| compound | symmetry | theory | average volume per atom [A^3/atom] |
|---|---|---|---|
| LiThAs | No. 139 | DFT (r2SCAN) | 23 |
| Sr₂Sb₂O₂S₃ | No. 5 | DFT (r2SCAN) | 22 |
| K₃Li₉Bi₄ | No. 221 | r2SCAN+rVV10 | 23 |
| RbLiMgO₂ | No. 12 | DFT (r2SCAN) | 14 |
| HgMn₃O₆ | No. 12 | r2SCAN+U | 12 |
| Be2ScF7 | C2 | PBE0 | 13 |
| ZnFeRuO₄ | No. 74 | r2SCAN+U | 11 |
| La₃Ir₉Pb₂B₄ | No. 191 | DFT (r2SCAN) | 16 |
| RbLi₅Sb₂ | No. 166 | DFT (r2SCAN) | 23 |
| BaLaFeO₄ | No. 107 | r2SCAN+U | 14 |